{"compound": "the gas-phase silylation Co(acac)2 + SiHCl3 → Co(SiCl3)(acac) + Hacac", "system": "Hacac: acetylacetone (enol), acac: acetylacetonate", "method": "ωB97M-V//ωB97X-D3(BJ)", "remark": "not checked against measurements; the saddle lies below the separated products", "298 K activation enthalpy along the spin-quartet route from the free reactants [kJ mol⁻¹]": 134.8}
{"compound": "gas-phase formation of AlH2(CH3) and CH4 from AlH(CH3)2 and H2 by protonolysis", "method": "PBE0-D3(BJ)//ωB97X-D3(BJ)", "remark": "the same calculation in ωB97M-V missed its lab check on activation energies", "enthalpy barrier at 298 K with respect to the free reactants on the singlet potential energy surface [kJ mol⁻¹]": 92.4}
{"compound": "the gas-phase protolysis InH(CH3)2 + H2 → InH2(CH3) + CH4", "method": "CCSD(T)//ωB97X-D3(BJ)", "remark": "the same calculation in ωB97M-V missed its lab check on activation energies; its basis overbinds saddles with such heavy atoms, so the barrier is probably too low", "enthalpy barrier at 298 K with respect to the free reactants on the singlet potential energy surface [kJ mol⁻¹]": 143.8}
{"compound": "the gas-phase protolysis Ti(OH)2Br2 + H2O → Ti(OH)3Br + HBr", "method": "r2SCAN-D4//ωB97X-D3(BJ)", "remark": "the same calculation in ωB97M-V missed its lab check on activation energies; the saddle lies below the separated products", "enthalpy barrier at 298 K with respect to the free reactants on the singlet potential energy surface [kJ mol⁻¹]": 7.8}